Simulation summary

According to r2SCAN on r2SCAN+rVV10 geometries, intact adsorbed MeSH on bare cubic TaN(100), distorted (coverage 0.65 per nm²) (remark: the thin slab distorts; the surface is metastable, as it has a lower form) has a work function with the adsorbate of 2.90 eV.
At the r2SCAN on r2SCAN+rVV10 geometries level, the adsorbed product of the step C5H5* → C5H4* + H* (earlier: Cp is adsorbed alone) on uncovered (111) face of iridium (coverage 0.98 per nm²) (remark: the product may have lower forms) shows a work function with the adsorbate of 4.61 eV.
According to r2SCAN on r2SCAN+rVV10 geometries, the adsorbed product of the step TiCl4 → TiCl3* + Cl* on uncovered (111) face of silver (coverage 0.87 per nm²) (remark: the product may have lower forms) has a work function with the adsorbate of 4.92 eV.
According to r2SCAN on r2SCAN+rVV10 geometries, the adsorbed product of the step H2 → H* + H* (H2 dissociates at a bond to H) on bare TiN(100) (coverage 0.86 per nm²) (remark: the product may have lower forms) has a work function with the adsorbate of 3.68 eV.
According to r2SCAN on r2SCAN+rVV10 geometries, the adsorbed product of the step ZnEt2 → ZnEt* + Et* on uncovered (111) face of platinum (coverage 0.94 per nm²) (remark: the program warned about the relaxation's electronic state; the product may have lower forms) has a work function with the adsorbate of 5.12 eV.
At the r2SCAN on r2SCAN+rVV10 geometries level, adsorbed atomic Cl on uncovered (100) face of copper (coverage 0.99 per nm²) shows a work function with the adsorbate of 4.66 eV.
At the r2SCAN on r2SCAN+rVV10 geometries level, intact adsorbed HNEtMe on uncovered (110) face of molybdenum (coverage 0.89 per nm²) shows a work function with the adsorbate of 3.64 eV.
According to r2SCAN on r2SCAN+rVV10 geometries, intact adsorbed HCOOH on bare Pd(111) (coverage 0.95 per nm²) has a work function with the adsorbate of 4.75 eV.